ZrGaAl2 (P4/mmm), Hf substituting for Zr, 1 in 8 / PBEsol / density of states within about 0.4 eV of the Fermi energy 0.438 states/eV per atom
lanthanum ruthenium nickel arsenide La2RuNi3As4 (No. 21), P_As center (site 2 of 3), 1/12 substitution / BEEF-vdW / density of states within about 0.4 eV of the Fermi energy 0.590 states/eV per atom
(010)-oriented HgGeSe surface (No. 11), slab thickness = 7.9 Å / HSE06 / calculated band gap E_g 1.00 eV
silver zinc thallium sulfide AgZn2TlS4 (No. 121) / PBEsol / hole conductivity effective mass (directional harmonic mean) 0.169 m0 / VRH shear modulus G 22.22 GPa / Hill-averaged Young's modulus 60.07 GPa / elastic stiffness constant C11 83.42 GPa / elastic stiffness constant C12 58.24 GPa / elastic stiffness constant C13 58.98 GPa
Pt-Ni-Cu compound PtNiCu3 (No. 44), (110) face, slab thickness = 8.4 Å / LDA (remark: doubtful: it includes the strain energy of another functional's geometry) / γ_surf 1.87 J/m²
CaTlBr3, Na substituting for Ca in a sheet, 1 in 6 / HISS (remark: doubtful) / ionization potential (IP) 6.89 eV
RbInMo2O8 (rubidium indium molybdate) (No. 164), N_O center (1-fold site), 1/24 substitution / r2SCAN / net magnetic moment of the simulation cell (spin only) 1 μ_B / largest single-site spin moment (m_max) 0.627 μ_B
CaTiF6 (calcium fluorotitanate) (No. 225) / HSE06 / calculated minimum direct energy gap 7.075 eV